Simulation summary

C8H9BrOS (P-1, #2) / HSE06 / calculated Eg: 4.28 eV
RbPbCoCl5 (C2/c, #15) / HSE06 / calculated Eg: 4.01 eV
ScNbIr2Bi2 (Pmn21, #31) / r2SCAN / calculated Eg: 0.51 eV
C15H15N3O3S (P-1, #2) / HSE06 / calculated Eg: 4.15 eV